Computed values

PtPdGe (P-62m) / MS2 / density of states within about 0.2 eV of the Fermi level: 0.222 states/eV per atom
LaIn2N3 (P-3m1) / PBEsol / bulk modulus: 152 GPa
Ta3WN4 (Imm2, No. 44), +1% biaxial strain in the (010) plane / SevenNet-l3i5 (machine-learned potential) / energy relative to the unstrained cell: 4.714 meV/atom / mean in-plane stress, positive in tension: 6.929 GPa
ZrAl (P4/mmm, No. 123) / PBEsol / density of states within about 0.2 eV of the Fermi level: 0.751 states/eV per atom / mean Fermi velocity: 4.903 10⁵ m/s / shear modulus (Hill average): 57.98 GPa / Young's modulus (Hill average): 148.0 GPa / elastic constant C11: 168.8 GPa / elastic constant C12: 83.06 GPa
MoRe2O9 (P4/mmm, No. 123), +1% biaxial strain in the (100) plane / MACE-MPA-0 (machine-learned potential) / energy relative to the unstrained cell: 4.743 meV/atom / mean in-plane stress, positive in tension: 5.330 GPa
Be5Fe2Al4 (C2/m), -1.2% biaxial strain in the (001) plane / SevenNet-l3i5 (machine-learned potential) / energy relative to the unstrained cell: 2.493 meV/atom / mean in-plane stress, positive in tension: -3.000 GPa
In4GaNAs4 (I4mm, No. 107) / LDA / lowest optical phonon at the zone centre (negative if imaginary): -218.9 cm⁻¹
Ge4SSe2Te (Pm, No. 6) / LDA (remark: doubtful: it includes the strain energy of another functional's geometry) / formation energy: -0.18 eV/atom
CoPdGe (P3m1, No. 156) / PW91 / density of states within about 0.2 eV of the Fermi level: 0.879 states/eV per atom / mean Fermi velocity: 2.813 10⁵ m/s / spin polarisation near the Fermi level: -30.88 % / largest spin moment on one atom: 1.044 μB
MgAl3 (Cmmm) / revTPSS (remark: doubtful: the k-mesh, or the interpolation on it, may be too coarse) / density of states within about 0.2 eV of the Fermi level: 0.345 states/eV per atom / mean Fermi velocity: 10.22 10⁵ m/s
hexagonal La2O3 (P-3m1), -1.5% biaxial strain in the (0001) plane / r2SCANh+D4 / calculated band gap: 5.17 eV; vs lab value: unstrained La2O3 (P-3m1): band gap = 6.0 eV (indirect, approximate)
InSc2AlN4 (P-4m2, No. 115), +0.75% biaxial strain in the (001) plane / PET-MAD-S 1.6+D3(BJ) (machine-learned potential) / energy relative to the unstrained cell: 0.597 meV/atom / mean in-plane stress, positive in tension: 0.927 GPa